First-principles data

Calculations on the reaction O-H* + SbCl3 → O-SbCl2* + HCl (first ligand exchange) on α-cristobalite SiO₂(101) with 4.9 Q3 silanols (single Si-OH) per nm² (surface supercell of 1.63 nm²) with transition-state theory on HSE06-D3(BJ)//r2SCAN+rVV10 (remark: r2SCAN+rVV10 missed its lab check on barriers; the products lie above the transition state; this method's largest rise lies between other states) yield a log10 of the rate constant of crossing the barrier in s⁻¹ (from the adsorbed state, 300 °C) of 6.6 and a log10 of the rate constant of crossing the barrier in s⁻¹ (from the adsorbed state, 400 °C) of 7.3.